[DFT-HSE06] monoclinic InGaZnO4 [P2/m], (Li_Zn + Sn_In) complex, ordered cation distribution, stable (not metastable) configuration for each charge state (remark: the pair may not be bound; the supercell may bias an open shell's anisotropy; not checked against measurements): slope of the formation energy with tensile biaxial strain in the (001) plane (charge +2, Fermi level at the valence band top) = 158 meV/%, slope of the formation energy with tensile strain under uniaxial stress along [100] (charge +2, Fermi level at the valence band top) = 29 meV/%
[HSE06 ΔSCF on r²SCAN+rVV10 geometries] (101)-oriented α-cristobalite SiO2 with a single-silanol surface concentration of 4.9 × 10¹⁴ cm⁻², C atom (bonded to 3 H and C) of intact adsorbed AlH3(NEtMe2), θ = 0.61 nm⁻² (remark: not checked against measurements): core-level C 1s binding-energy shift (relative to C bonded to 3 H and C in gaseous AlH3(NEtMe2)) = -0.61 eV